First-principles data

[r²SCAN] Sr₃CaCu₄O₈(010) slab [Pmmm], top layer half a layer of Cu₄O₄, then Sr₃CaO₄, from the bulk band edges: ionization potential = 5.19 eV